ThPtAl (space group P31m), neutral Pt vacancy (6-fold site), 54-atom cell by hybrid DFT (HSE06) → density of electronic states g(E) within roughly 0.4 eV on either side of the Fermi level 0.417 states/eV per atom
RbGeF2Cl (space group P21/m), (010) surface, 15.0 Å film by DFT (r2SCAN) → EA 2.16 eV
Ag2ZnSiS4 (space group Pc), Pb substituting for Ag (site 1 of 2), 1 in 8 by hybrid DFT (HSE06) → calculated max. energy gap near EF 2.679 eV, calculated E_gap (HOMO-LUMO) 0.000 eV [experiment: undoped Ag2ZnSiS4 (Pc): optical gap 3.28 eV]
HfTi₃Ge₂Si₆ (space group No. 5), aluminum atom occupying a germanium lattice site (10-fold site), 1 out of 6 by DFT (r2SCAN) → energy of substitution 0.05 eV
Pb₄SnS₅ (lead tin sulfide) (space group No. 12), (0 1 0) surface, thickness t = 4.1 Å by r2SCAN+rVV10 → valence band maximum below the vacuum level 4.92 eV
V-Pt-Ni compound V₆PtNi (space group No. 200) by vdW-DF2 → density of electronic states g(E) within roughly 0.4 eV on either side of the Fermi level 1.312 states/eV per atom
Ca-Zn compound CaZn₁₁ (space group No. 141), cadmium atom occupying a zinc lattice site (site 1 of 3), 1 out of 22 by DFT (r2SCAN) → energy of substitution 0.06 eV
Zr₃VS₈ (zirconium vanadium sulfide) (space group No. 166), two-dimensional crystal, 1L nanosheet by HSE06+D3(BJ) → net magnetization 0.08 μ_B/atom
BaMgGe (barium magnesium germanide) (space group No. 198), (1 1 0) surface, thickness t = 15.3 Å by r2SCAN+D3(BJ)-ATM → valence band maximum below the vacuum level 2.46 eV
Nb₂Mo₂C₃ (niobium molybdenum carbide) (space group No. 12), hafnium atom occupying a niobium lattice site, 1 out of 8 by DFT (r2SCAN) → unit-cell parameter a 10.45 angstrom, lattice parameter b 3.123 angstrom, c-axis lattice parameter 5.389 angstrom, mean distance between the dopant and its 5 nearest neighbours 2.265 angstrom, change in average atomic volume 0.898 %
La-Pd-Al compound La₅Pd₂Al (space group No. 69), zinc atom occupying an aluminum lattice site, 1 out of 4 by DFT-PBEsol → energy of substitution 0.25 eV
Hf₃S₂SeTe₃ (space group No. 8), two-dimensional crystal, 1L nanosheet by rVV10 → cleaving energy 0.36 J/m^2
Cs₂LiCrBr₆ (cesium lithium chromium bromide) (space group No. 164), (10-10) surface, thickness t = 12.9 Å by BLYP → net magnetization 0.30 μ_B/atom
La-Y-Al compound LaYAl₂ (space group No. 225), lead atom occupying an aluminum lattice site, 1 out of 16 by DFT (r2SCAN) → unit-cell parameter a 7.450 angstrom, mean distance between the dopant and its 8 nearest neighbours 3.280 angstrom, change in average atomic volume 1.554 %
Ga₅AlN₃As₃ (space group No. 156), silicon atom occupying a gallium lattice site (site 5 of 5), 1 out of 15 by DFT-PBEsol → energy of substitution -0.07 eV
Mg₃Y₃AuAgCu (space group No. 143), neutral silver-on-magnesium antisite defect, 27-atom supercell by DFT (r2SCAN) → density of electronic states g(E) within roughly 0.4 eV on either side of the Fermi level 0.746 states/eV per atom
CsRb₂Ag₃As₂ (cesium rubidium silver arsenide) (space group No. 166) by PET-MAD-S 1.6+D3(BJ) (machine-learned potential) → c44 14.11 GPa, max. Γ phonon freq. (computed cell) 233.9 cm⁻¹, alloy formation enthalpy from the R-3m parent compounds Cs₃Ag₃As₂ and Rb₃Ag₃As₂ -15.40 meV atom⁻¹, Voigt-Reuss-Hill Poisson ratio ν_VRH 0.306, isotropic aggregate VP 2.735 km/s, aggregate shear-wave velocity VS 1.447 km/s
Y3Cu4Si2 (space group C2/m), (001) surface, 23.0 Å film by DFT-PBEsol (remark: doubtful: the cells may differ in a second way, such as a distortion that only some of them made, so their differences needn't come from the stated change) → γ_surf 1.19 J/m^2
Pt-Ag compound Pt₃Ag (space group No. 139) by DFT (r2SCAN) → density of electronic states g(E) within roughly 0.4 eV on either side of the Fermi level 1.036 states/eV per atom
EuCuGa3 (space group I4mm), (100) surface, 4.2 Å film by DFT-PBEsol (remark: not the ground state; doubtful) → density of electronic states g(E) within roughly 0.2 eV on either side of the Fermi level 1.315 states/eV per atom
SbSe₂ (space group No. 164), two-dimensional crystal, 1L nanosheet by rev-vdW-DF2 → density of electronic states g(E) within roughly 0.2 eV on either side of the Fermi level 0.673 states/eV per atom
BaAgP (space group P63/mmc), (11-20) surface, 8.9 Å film by r2SCAN+SOC → valence band maximum below the vacuum level 3.30 eV
CdGeN₂ (space group No. 122), (1 1 0) surface, thickness t = 8.6 Å by mTASK → calculated minimum direct band gap 1.972 eV
YNi₂Ge (yttrium nickel germanide) (space group No. 194) by DFT (LDA) → density of electronic states g(E) within roughly 0.2 eV on either side of the Fermi level 0.656 states/eV per atom